Computed values

When Mo replacing Ru at the coincidence interface of RuAl(110) with O-terminated α-quartz SiO₂(0001) (one solute atom per 1.26 nm², matched at 10:6 surface cells, rotated by 0°, SiO2 strained by 1.1% and -1%) is calculated with RPBE (remark: not checked against measurements; an idealized interface, with no sites tried inside the SiO2; the partner has distorted; the host has moments that may be an artifact; the interface was relaxed in a higher electronic state), the lowest segregation energy, referenced to a substitutional site in bulk RuAl (negative values favour segregation) is -2.02 eV. We ran r2SCAN meta-GGA on Sn_Ru at the Σ5 (310)[001] STGB of CsCl-type RuAl (substituting for Ru 1.2 Å from the boundary plane, one solute atom per 0.84 nm²) (remark: not checked against measurements) and found that its bulk-to-segregation-site energy difference for the solute, substitutional in bulk RuAl as reference (negative = exothermic segregation) is 0.73 eV.